Calculated properties

orthorhombic ScNiZn4 intermetallic [Pmma, #51], hafnium atom occupying a scandium lattice site, 1 in 4 by r2SCAN+rVV10 → substitution energy 0.44 eV
orthorhombic TaIr intermetallic [Pmma, #51], magnesium atom occupying an iridium lattice site (site 1 of 2), 1 in 12 by HSE06 → substitution energy 2.51 eV
fluorite-type platinum dialuminide [Fm-3m, #225], bismuth atom occupying an aluminum lattice site, 1 in 16 by r2SCAN+rVV10 (remark: doubtful: it includes the strain energy of another functional's geometry) → substitution energy 1.98 eV
SbTe5 [P2/m], In substituting for Sb, 1 in 4 by MS-B86bl (remark: doubtful: it includes the strain energy of another functional's geometry) → substitution energy -0.45 eV
tetragonal ZrOTe [P4/nmm, #129], selenium atom occupying a tellurium lattice site, 1 in 8 by rVV10 → substitution energy -0.67 eV
hexagonal Pt2B (platinum boride) [P63/mmc, #194], chlorine atom occupying a boron lattice site, 1 in 8 by PBEsol → substitution energy 3.68 eV
pyrite-type PbO2 [Pa-3], P substituting for O, 1 in 16 by MS1 (remark: doubtful: it includes the strain energy of another functional's geometry) → substitution energy 1.35 eV
KZn2BO3Br2 [R32], As substituting for O, 1 in 12 by HSE06 → substitution energy 5.96 eV
tetragonal TaMoN (tantalum molybdenum nitride) [P4/nmm, #129], selenium atom occupying a nitrogen lattice site, 1 in 8 by PET-MAD-S 1.6 (machine-learned potential) → substitution energy 5.25 eV
tetragonal Hf5Te4 (hafnium telluride) [I4/m, #87], molybdenum atom occupying a hafnium lattice site (12-fold site), 1 in 15 by SevenNet-l3i5 (machine-learned potential) → substitution energy 0.76 eV
tetragonal SrMg6Ga2 intermetallic [P4/mmm, #123], aluminum atom occupying a magnesium lattice site (site 1 of 3), 1 in 24 by PET-MAD-S 1.6 (machine-learned potential) → substitution energy 0.01 eV
tetragonal Cs2MgSnTe4 (cesium magnesium tin telluride) [I-42m, #121], rubidium atom occupying a cesium lattice site, 1 in 8 by r2SCAN → substitution energy 0.11 eV
trigonal TiSn2PtS8 (titanium tin platinum sulfide) [P-3m1, #164], indium atom occupying a tin lattice site, 1 in 6 by r2SCAN+D3(BJ) → substitution energy 0.54 eV
WC-type tungsten mononitride, cadmium atom occupying a tungsten lattice site, 1 in 18 by PBEsol → substitution energy 1.09 eV
trigonal Ba5V5O14 (barium vanadium oxide) [P-3m1, #164], yttrium atom occupying a barium lattice site (9-fold site), 1 in 5 by BLYP (remark: doubtful: it includes the strain energy of another functional's geometry) → substitution energy 0.80 eV
CuHgF5 [C2/m], Zn substituting for Cu, 1 in 4 by PET-OMat-S (machine-learned potential) → substitution energy -1.76 eV